First-principles data

bare monoclinic HfO2(001), ordered monolayer of the sulfonic acid C10H5F17O3S (R-SO3H → RSO3* + H*, R = 1H,1H,2H,2H-perfluorodecyl, H* on a surface anion), 1.9 molecules per nm², 1 per cell | r²SCAN+rVV10 on rev-vdW-DF2 geometries (remark: this kind of calculation missed its lab check; such changes were mostly too negative; the surface may rebuild to a lower form; includes a rearrangement of the surface) | surface-dipole contribution to the work function change on coating (vacuum-level step, no band bending) -0.28 eV
α-quartz SiO2 [P3221], Mg on Si's site next to Sn on Si's site, charge -1, spin 1/2, about C1 symmetry, nucleus: O with 2 Si at 1.61 to 1.63 Å, 4.64 Å from the atom with the most spin | PBEsol on HSE06 geometries (remark: HSE06, which gave the structure, may spread the hole too far) | Fermi contact hyperfine coupling a_iso of ¹⁷O -0.76 MHz | anisotropic part b of the ¹⁷O hyperfine interaction (A∥ = a_iso + 2b) -5.78 MHz | ¹⁷O quadrupolar coupling constant CQ -4.87 MHz | integrated spin magnetization in the atom's Voronoi volume 0.033 electrons
gas-phase ion-pair formation e⁻ + Nb(iPr)F4 → Nb(iPr)F3⁺ + F⁻ + e⁻ | PBE0-D3(BJ)//ωB97X-D3(BJ) (remark: not checked against measurements) | thermodynamic threshold (T = 0 K) 9.12 eV
TaC [Fm-3m, No. 225], Na impurity, rich limits from the elemental reference phases or the onset of spontaneous vacancy formation, neglecting secondary compound phases | RPBE on r²SCAN geometries (remark: the same calculation in r2SCAN missed its lab check) | equilibrium activation energy for diffusion by the Ta vacancy mechanism, relative to its most stable site (Ta-rich limit) 7.80 eV | Q (V_Ta mechanism, equilibrium, C-rich, from the most stable site) 7.39 eV
F on As's site in free-standing monolayer arsenene (buckled honeycomb) | rev-vdW-DF2 (remark: depends on the cell's size; the same atoms are lower as another defect; such values missed their lab check) | transition level ε(1+/0) measured from the VBM -0.35 eV | transition level ε(1+/0) measured down from the CBM 1.91 eV | charge-state transition energy E(+1/0) on the absolute vacuum scale -5.84 eV
amorphous Ga-Zn oxide (Ga:Zn = 2:1), O atom (bonded to 2 Ga and 1 Zn; 2.99 Å from the defect) at interstitial H (charge -1; as H on metal; nearest metals Ga at 1.6 Å, Zn at 2.5 Å, Zn at 3.0 Å, Zn at 3.1 Å and Zn at 3.2 Å) | LAK on r²SCAN geometries (remark: such values missed their lab check; a learned potential made the glass; usually not the lowest form at this charge) | ¹⁷O C_Q 5.40 MHz
wurtzite AlN [P63mc, No. 186], silicon-zirconium pair (Si_Al–Zr_Al), charge 0, C1 symmetry, local vibrational mode: the only one, mainly a stretch of N-Si | HSE06 at r²SCAN's lattice (remark: may lie within the host's longitudinal optical band) | harm. freq. 925 cm⁻¹
zinc-blende AlN doped with 18.8% Be on the cation sublattice and compensated by 6.25% vacancies on the N sublattice, unstressed, disorder represented by a single Al39Be9N45 quasirandom cell | r²SCAN+rVV10 (remark: not checked against measurements) | cell parameter a 4.329 Å